Simulation summary

r²SCAN with HSE06 band edges gives Sn at the P position (Sn_P) in ordered Ga0.25Al0.75P (space group P-43m, cubic) (ordered alloy, at the chemical-potential limit that minimizes the defect formation energy, μ_Sn = 0 eV and μ_P = -1.05 eV referenced to the elements) (remark: not checked against measurements) a formation energy with Fermi level at valence band top (charge +2) of 1.54 eV, a formation energy with Fermi level at valence band top (charge +1) of 1.66 eV, a formation energy with Fermi level at valence band top (charge -1) of 3.37 eV and a formation energy with Fermi level in mid gap of 2.22 eV.

r²SCAN with HSE06 band edges gives Ba at the B position (Ba_B) in zinc-blende AsB (best-case growth conditions for incorporation, μ_Ba = -3.2 eV and μ_B = -0.24 eV with the elemental standard states as zero) (remark: not converged with the cell's size; not checked against measurements) a formation energy with Fermi level at valence band top (charge +1) of 9.80 eV, a formation energy with Fermi level at valence band top (charge 0) of 10.23 eV, a formation energy with Fermi level at valence band top (charge -1) of 11.27 eV and a formation energy with Fermi level in mid gap of 10.23 eV.

r²SCAN with HSE06 band edges predicts that Pd in an interstitial position (Pd_i) in α-CaF2 (growth conditions chosen to minimise the dopant's formation energy, Pd chemical potential 0 eV referenced to the element) (remark: a lower state may be missing; not checked against measurements) has a formation energy with Fermi level at valence band top (charge +1) of -0.39 eV, a formation energy with Fermi level at valence band top (charge 0) of 4.74 eV, a formation energy with Fermi level at valence band top (charge -1) of 12.62 eV, a formation energy with Fermi level at valence band top (charge -2) of 20.14 eV and a formation energy with Fermi level in mid gap of 4.33 eV.

r²SCAN with HSE06 band edges gives Re at the Zr position (Re_Zr) in ordered Hf0.5Zr0.5O2 (space group P21, monoclinic) (ordered alloy, at the chemical-potential limit that minimizes the defect formation energy, μ_Re = 0 eV and μ_Zr = -6.31 eV referenced to the elements) (remark: an unsure finite-size correction; not checked against measurements) a formation energy with Fermi level at valence band top (charge -5) of 24.71 eV.

r²SCAN with HSE06 band edges predicts that Si at the Al position (Si_Al) in ordered In0.5Al0.5P (space group P-4m2, tetragonal) (best-case growth conditions for incorporation, μ_Si = -0.25 eV and μ_Al = -1.38 eV with the elemental standard states as zero) (remark: the defect may not keep this charge in a larger cell; not checked against measurements) has a formation energy with Fermi level at valence band top (charge -1) of 3.92 eV.

r²SCAN+rVV10 with HSE06 band edges gives Sn at the Se position (Sn_Se) in rhombohedral Bi2Se3 (space group R-3m, rhombohedral) (Wyckoff 6c, CN = 3 (Bi), d_avg = 2.85 Å, growth conditions minimizing the formation energy, with μ_Sn − μ_Sn(element) = -0.23 eV and μ_Se − μ_Se(element) = -0.73 eV) (remark: not checked against measurements) a formation energy with Fermi level at valence band top (charge +4) of -0.70 eV, a formation energy with Fermi level at valence band top (charge +3) of -0.21 eV, a formation energy with Fermi level at valence band top (charge 0) of 1.32 eV, a formation energy with Fermi level at valence band top (charge -1) of 1.99 eV and a formation energy with Fermi level at valence band top (charge -2) of 2.82 eV.

r²SCAN with HSE06 band edges gives interstitial Au in cubic Sc2O3 (space group Ia-3) (in the growth that favours it most, with chemical potentials relative to the elements of 0 eV for Au) (remark: a lower state may be missing; an unsure finite-size correction; not checked against measurements) a formation energy with Fermi level at valence band top (charge +5) of -0.54 eV, a formation energy with Fermi level at valence band top (charge +4) of -0.34 eV and a formation energy with Fermi level at valence band top (charge +3) of 0.30 eV.

r²SCAN+rVV10 with HSE06 band edges + a hydrogenic model with r²SCAN's band mass gives B at the Se position (B_Se) in cristobalite-like GeSe2 (space group I-42d, tetragonal) (best-case growth conditions for incorporation, μ_B = -0.11 eV and μ_Se = -0.42 eV with the elemental standard states as zero) (remark: not checked against measurements) a formation energy with Fermi level at valence band top (charge 0) of 3.59 eV.

r²SCAN+rVV10 with HSE06 band edges predicts that C at the Zn position (C_Zn) in ordered Mg0.5Zn0.5Se (space group P-4m2, tetragonal) (ordered alloy, at the chemical-potential limit that minimizes the defect formation energy, μ_C = 0 eV and μ_Zn = -1.59 eV referenced to the elements) (remark: not checked against measurements) has a formation energy with Fermi level at valence band top (charge +2) of 2.78 eV, a formation energy with Fermi level at valence band top (charge +1) of 3.77 eV, a formation energy with Fermi level at valence band top (charge 0) of 5.16 eV, a formation energy with Fermi level at valence band top (charge -1) of 7.30 eV, a formation energy with Fermi level at valence band top (charge -2) of 10.21 eV and a formation energy with Fermi level in mid gap of 5.16 eV.

r²SCAN with HSE06 band edges gives Be at the Y position (Be_Y) in rhombohedral FOY (best-case growth conditions for incorporation, μ_Be = -4.85 eV and μ_Y = -8.27 eV with the elemental standard states as zero) (remark: not checked against measurements) a formation energy with Fermi level at valence band top (charge +3) of 0.39 eV, a formation energy with Fermi level at valence band top (charge +2) of 1.49 eV, a formation energy with Fermi level at valence band top (charge +1) of 2.36 eV, a formation energy with Fermi level at valence band top (charge 0) of 3.95 eV, a formation energy with Fermi level at valence band top (charge -1) of 5.25 eV and a formation energy with Fermi level in mid gap of 1.93 eV.

r²SCAN with HSE06 band edges gives P at the O position (P_O) in rhombohedral BaO3Ti (best-case growth conditions for incorporation, μ_P = -0.36 eV and μ_O = -4.17 eV with the elemental standard states as zero) (remark: an unsure finite-size correction; not checked against measurements) a formation energy with Fermi level at valence band top (charge +7) of -12.65 eV, a formation energy with Fermi level at valence band top (charge +5) of -9.37 eV and a formation energy with Fermi level in mid gap of 0.52 eV.